{"formula": "MgMnI₄", "sg": "C2/m, no. 12", "xc": "r2SCAN+U+rVV10 shifted to the HSE06 gap", "RI (long-wavelength limit)": 2.11, "electronic part of the relative permittivity (εel)": 4.45, "real part of the complex refractive index at 589 nm": 2.18, "long-wavelength Δn": 0.044, "birefringence value (Δn) at λ = 589 nm": 0.053, "Abbe number Vd": 21}